Simulation summary

optB88-vdW//r2SCAN+rVV10 run on bare TiN(100), reaction [C2H3O2]* + Ru(PhEt)(Et-chd) → [C2H3O2]Ru(PhEt)* + Et-chd (Ru(PhEt)(Et-chd) = (1-ethyl-1,4-cyclohexadiene)(ethylbenzene)ruthenium) at a full inhibitor layer of acetic acid (bound by AcOH → C2H3O2* + ½ H2; 5.6 per nm²), 1.78 nm² cell (remark: not checked against measurements; from a constrained structure, not a true saddle) finished: ΔE‡ relative to the separated reactants = 4.38 eV
r2SCAN+rVV10 run on bare Mo(110), reaction Mo(NtBu)2(NMe2)2 → Mo(NtBu)(NMe2)2* + NtBu* (Mo(NtBu)2(NMe2)2 = bis(tert-butylimido)bis(dimethylamido)molybdenum) at a full inhibitor layer of butanal (bound by butanal → C4H7O* + ½ H2; 5.9 per nm²), 1.54 nm² cell (remark: not checked against measurements; a structure isn't fully relaxed; a surface atom is drawn up, over an unknown barrier; from a constrained structure, not a true saddle; its electronic state is in doubt; the inhibitors move aside, over an unknown barrier) finished: ΔE‡ relative to the separated reactants = 5.46 eV, activation energy from the adsorbed state = 6.15 eV, ΔETS, inhibited minus uninhibited surface, each at its best site = 10.28 eV
r2SCAN+rVV10 run on OSG (SiCOH) with two methyl groups per three Si atoms (modeled as Si27C18O45H54), reaction Si-O + NH3 → Si-NH2 + H-O of one molecule with one Si-O bond, lowest value found among bonds of this type (remark: barely checked against measurements; the glass is a bond-switching model; probably about 0.2 eV too low, to judge by coupled cluster on molecules) finished: transition-state energy relative to the gas-phase molecule and pristine glass = 0.93 eV
r2SCAN+rVV10 run on NH2/NH-terminated amorphous Si3N4 (4.3 NH2/nm², 4.3 NH/nm²), reaction [C11H19O2]* + HfCl4 → Cl* + [C11H19O2]HfCl3 at a full inhibitor layer of 2,2,6,6-tetramethyl-3,5-heptanedione (enol) (bound by Hthd + NH2* → C11H19O2* + NH3; 1.7 per nm²), 1.16 nm² surface unit cell (remark: not checked against measurements; from a constrained structure, not a true saddle; its edge-sharing tetrahedra may be unusually reactive; one patch of a glass that a learned potential made; the slab has a lower form) finished: ΔE‡ relative to the separated reactants = 2.67 eV, activation energy from the adsorbed state = 3.09 eV